Computed values

## TiRu3 [#139], on the lattice of TiAl3
PBEsol results
mean distance to the nearest neighbour: 2.699 Å
mean distance from the Ru site to its 12 nearest neighbours: 2.810 Å